Within r2SCAN+D3(BJ)-ATM, the Al_{Hf} defect in rhombohedral Mg₂GeHfO₆ (R3) (site fraction 1/4) is found to have a total spin magnetic moment of the cell of 1 μB and a largest single-site spin moment (m_max) of 0.137 μB.